Within hybrid DFT (HSE06), LiAgGa2S4 (space group I-42m) is found to have a calculated largest eigenvalue gap in the neighborhood of the Fermi level of 2.642 eV and a calculated HOMO-LUMO gap of 2.642 eV. A neutral V(Se) center (site 1 of 2) in CrRbSe2 (space group R3m) (28 atoms per supercell) was studied in hybrid DFT (HSE06), where its calculated HOMO-LUMO gap equals 0.000 eV, its net spin magnetisation per cell equals 23 μ_B and its largest atomic spin magnetic moment equals 3.578 μ_B. Within HISS+SOC, a sheet of CaBiBS4 (space group C2/m) (2 layers) is found to have an electron affinity of 3.87 eV. Within DFT (PBEsol), AsGaIn2P2 (space group Pm) is found to have a calculated largest eigenvalue gap in the neighborhood of the Fermi level of 0.310 eV and a calculated HOMO-LUMO gap of 0.310 eV.